compound; system; theory; remark; result
one Zn atom on free-standing monolayer 1H-WS2 with one S vacancy in the upper face; -; rev-vdW-DF2 on r2SCAN+rVV10 geometries; not checked against measurements; "through-layer migration barrier for an atom landing on the upper face, relative to its landing site 5.62 eV; through-layer migration barrier for an atom landing on the lower face, relative to its landing site 5.72 eV"
pristine p(2×2)-reconstructed Si(100) with buckled dimers; "I atom (bonded to Hf, and to Si of the surface; one of 2 alike) of intact adsorbed HfI4, adsorbed at an areal density of 0.85/nm²"; HSE06 ΔSCF on r2SCAN+rVV10 geometries; not checked against measurements; I 3d5/2 core-electron binding energy shift (ΔCEBE) relative to I bound to Hf in an isolated HfI₄ molecule -1.03 eV